When a sheet of In7GaSe8 (space group Cm) (1 layer) is calculated with HSE12s+SOC, the computed min. direct gap is 2.420 eV.
When monoclinic HgPdTl2Cl6 (space group No. 12) is calculated with LDA, the computed min. direct gap is 1.534 eV.
When the (11-20) surface plane of rhombohedral SnLa2MgO6 (space group No. 148) (film 11.4 angstroms in thickness) is calculated with GGA-PBEsol, the computed min. direct gap is 2.744 eV.
We ran HSE12 on the (100) surface plane of orthorhombic ScLuO3 (space group No. 62) (film 5.6 angstroms in thickness) and found that its computed min. direct gap is 4.659 eV.
When the (010) surface plane of orthorhombic AgYSrSTe2 (space group No. 63) (film 7.1 angstroms in thickness) is calculated with HISS, the computed min. direct gap is 2.046 eV.
We ran SOGGA on orthorhombic Bi2O2S (space group No. 58) and found that its computed min. direct gap is 1.206 eV.
When InAlSe3 (space group R3m) is calculated with HSE06+D3(BJ), the computed min. direct gap is 1.614 eV and the hole conductivity effective mass (directional harmonic mean) is 0.749 mₑ.
When a sheet of ZrSnS4 (space group P21/m) (2 layers) is calculated with HISS, the computed min. direct gap is 2.671 eV.
We ran HSE06 on the (100) surface of Sr2BeP2 (space group Cmc21) (7.9 Å film) and found that its computed min. direct gap is 1.513 eV.
We ran HSE03 on the (100) surface plane of tetragonal Cd4MgO5 (space group No. 82) (film 7.8 angstroms in thickness) and found that its computed min. direct gap is 0.963 eV.
When rhombohedral AcNaPo2 (space group No. 166) is calculated with HSEsol, the computed min. direct gap is 2.219 eV and the hole conductivity effective mass (directional harmonic mean) is 0.656 mₑ.
We ran r2SCAN+D3(BJ) on a two-dimensional crystal of monoclinic BiTe2 (space group No. 12) (1-layer-thick film) and found that its computed min. direct gap is 1.329 eV.
When tetragonal VAg2KO4 (space group No. 121) is calculated with HSE06, the computed min. direct gap is 3.105 eV.
We ran HISS on a film, in (010) orientation, of LaAcS4 (thickness ≈ 8 Å, indices referred to the ordered cell, Lu substituted for the outermost Ac) and found that its computed min. direct gap is 2.702 eV.
When the (001) surface of CdSnGe2O6 (space group C2/c) (7.9 Å film) is calculated with HSE06, the computed min. direct gap is 2.443 eV.
When a two-dimensional crystal of monoclinic Bi2STeI2 (space group No. 6) (thickness of 3 layers) is calculated with HISS+SOC, the computed min. direct gap is 0.473 eV.